When the MnP-type NiSi(010) / about 10 Å of melt-quenched TiN / MnP-type NiSi(010) junction (the lowest in energy of 3 small samples, listed from the bottom up, close-packed rows parallel) is calculated with DFT (r2SCAN) (remark: this method missed its lab check; a learned potential made the glass), the W_sep (rigid) at the weakest rigid cut is 3.15 J m⁻², the W_sep (relaxed) at the weakest rigid cut is 2.42 J m⁻², the rigid work of separation (between the lower NiSi and the TiN) is 3.52 J/m² and the rigid work of separation (between the TiN and the upper NiSi) is 3.15 J/m². When oxygen interstitial (O_i) in amorphous Ga-Zn oxide with Ga:Zn = 5:1 (at a site where it rests at charge 0 as a peroxide ion, with O bonded to Zn at 2.05 Å, Ga at 2.11 Å, Ga at 2.34 Å, and O bonded to Ga at 1.83 Å, Fermi level at the conduction band minimum, against ½O2) is calculated with DFT (r2SCAN) (remark: a learned potential made the glass; not checked against measurements, and a related check on crystals missed; a single hole may be bound too weakly; one site in one model), the formation energy of the defect in the -1 charge state is -0.40 eV. When an O vacancy near the interface of amorphous Al2O3 on amorphous SiO2 (0.5 Å into the amorphous Al2O3 from interface 2, at a site bonded to 3 Al) is calculated with HISS (remark: one site in one model; shallow levels aren't counted; includes a wider rearrangement of the stack; a lower structure may be missing), the energetically favored charge state with the Fermi level at the top of the valence band of amorphous Al2O3 is 2 e and the equilibrium defect charge in the n-type limit, EF = EC of amorphous Al2O3 is 0.00 e. When the reaction Mo(NMe2)4 → C8H23MoN4* + H* (by C-H scission; Mo(NMe2)4 = tetrakis(dimethylamido)molybdenum) on clean (0001) surface of cobalt (simulation cell cross-section 0.84 nm²) is calculated with r²SCAN+rVV10 (remark: not checked against measurements), the annealed-surface reaction energy, separated reactants to adsorbed products is -3.29 eV. When the reaction Si3H8(g) + H* → Si2H5* + SiH4(g) (exchange with a surface group; the molecule's Si atom gives one of its own H atoms to the leaving group, and takes the surface's) at a surface Si atom on H-terminated Si(001)-(2×1) (periodic surface cell, 2.36 nm²) is calculated with transition-state theory on ωB97M-V//r²SCAN+rVV10 with a CCSD(T) cluster correction (remark: not checked against measurements), the log10(k/s⁻¹) from the adsorbed state at 800 °C is 4.5 and the log10(k/s⁻¹) from the adsorbed state at 1000 °C is 5.8. When B-doped layered hexagonal Al0.67Sc0.33N (8.33% of cation sites, layers held flat) (film constrained in plane to the (0001) net of the wurtzite phase, equibiaxial strain +1%, alloy modeled by one Al28Sc16B4N48 SQS) is calculated with DFT (PBEsol) (remark: the same calculation in HSE06 missed its lab check), the calculated band gap (counting any defect levels) is 1.40 eV. We ran LAK on epsilon-hafnium(II) hydride (space group I4/mmm, No. 139) (geometry optimized at the r²SCAN level) and found that its Fermi velocity averaged over the Fermi surface is 6.51 ×10⁵ m/s. We ran r²SCAN+rVV10 on AlMe3 adsorbed on hydroxylated monoclinic HfO2(-111), with 2.3 terminal OH and 2.3 bridging OH per nm² (molecular adsorption, coverage 0.76 nm⁻²) (remark: not checked against measurements) and found that its binding energy relative to ½ Al2Me6(g) (negative = more stable than the free dimer) is -1.61 eV.